Computed values

bare TiN(100) surface versus an amorphous SiO2 surface with 4.1 OH per nm², initial uptake of (1-ethyl-1,4-cyclohexadiene)(ethylbenzene)ruthenium after the inhibitor (dimethylamino)trimethylsilane (100 Pa; a layer with a one-molecule gap in each cell wherever it stays), p_precursor = 10 Pa by transition-state theory on rev-vdW-DF2//r²SCAN+rVV10 (no better than guessing on published processes) (remark: this method missed its lab check on sticking probabilities; first steps on ideal surfaces, not a film's selectivity; one patch of a glass that a learned potential made; the limits are for a further step that takes 1 s or no time; the reference surface relaxed to a lower form; the slab has a lower form; this approach missed its lab check on selectivity; uptake on SiO2 is rough; uptake on TiN(100) may be too low) => log₁₀ of uptake rate on TiN(100) over SiO2 (lower limit, 150 °C) 0.6, log₁₀ of uptake rate on TiN(100) over SiO2 (lower limit, 250 °C) 0.6, log10 of the TiN(100)/SiO2 uptake rate ratio, upper limit, at 150 °C 11.6, log10 of the TiN(100)/SiO2 uptake rate ratio, upper limit, at 250 °C 12.3